We ran r2SCAN meta-GGA on Rb2Sc2Sb2S in I4/mmm and found that its crystal density is 3.933 g/cc, its ⟨dNN⟩ is 2.908 angstrom, its lattice parameter a is 4.951 angstrom, its c lattice constant is 18.48 angstrom and its mean Sb-site bond distance (CN = 4) is 3.129 angstrom.

We ran evGW0@r2SCAN on a sheet of Sn2SeTe (+2% biaxial strain in its plane) and found that its theoretical minimum direct band gap is 2.000 eV.

We ran r2SCAN+rVV10 on RbCO in I4/mmm and found that its electron effective mass is 0.61 m0.

We ran PET-OMat-S (machine-learned potential) on Mg2HgZnS4 in R3m (R3m configuration, 10% heteroatomic pairs) and found that its formation energy from the elements is -0.93 eV/atom.

We ran r2SCAN meta-GGA on HfV2C2 in R-3m (-1.5% uniaxial strain along [11-20]) and found that its density of electronic states g(E) within roughly 0.2 eV on either side of the Fermi level is 0.356 states/eV per atom, its E_strained − E_unstrained is 3.284 meV atom⁻¹ and its uniaxial stress (tension positive) is -6.141 GPa.

When monoclinic Cr5Te8 in C2/m is calculated with MACE-MPA-0 (machine-learned potential), the mean atomic volume is 25.8 Å^3/atom.

When AlBiS in Cmc21 ((001) biaxial strain, ε = -2%) is calculated with DFT-LDA, the density of electronic states g(E) within roughly 0.2 eV on either side of the Fermi level is 0.130 states/eV per atom.

When Cd2Mg3S3Se2 in Imm2 ((010) biaxial strain, ε = +0.8%) is calculated with optB88-vdW, the theoretical Eg is 1.95 eV.